Computed values

Formula; System; Theory; Remark; Result
(101) surface of α-cristobalite SiO2 bearing 2.4 trimethylsiloxy and 2.4 OH groups per square nanometer; "C atom (in C5H8O2; bonded to H and 2 C) of reacted acetylacetone (enol) (turned into C6H11O2 (with CH3 from the slab, on Si)), adsorption density 0.61 nm⁻²"; PBEsol ΔSCF on r2SCAN+rVV10 geometries; "its lab check passed, but had no case like this; one of several forms of this termination; other products may be lower"; E_B(C 1s) (adsorbate-free surface E_vac = 0, calibrated to one experimental line) 288.46 eV
Ru(0001) surface with a 1/4 ML p(2×2) oxygen adlayer in hcp hollow sites; "C atom (bonded to O and Ru, and to 3 Ru of the surface; one of 3 alike) of intact adsorbed tricarbonyl(1,3-cyclohexadiene)ruthenium, adsorption density 0.99 nm⁻²"; RPBE ΔSCF on r2SCAN+rVV10 geometries; its lab check passed, but had no case like this; C 1s BE (vs. E_F, one-point calibration to experiment) 285.47 eV